HSE06 predicts that KCu2TaS4 (Ama2) has a calculated E_gap of 3.04 eV.

r²SCAN predicts that LiNdS₂ (P4/nmm) has a ρ of 3.78 g/cm3 and a signed distance to the hull of all other phases (positive above) of 128 meV per atom.

r2SCAN+rVV10 gives osmium pentafluoride (C222₁) a ρ of 6.07 g/cm3, a signed distance to the hull of all other phases (positive above) of -84 meV per atom and a cohesive energy per atom of 4.12 eV per atom.

r²SCAN predicts that Al₃CuPd₂Zr₃ (P6̄2m) has a bulk modulus B0 of 140 GPa.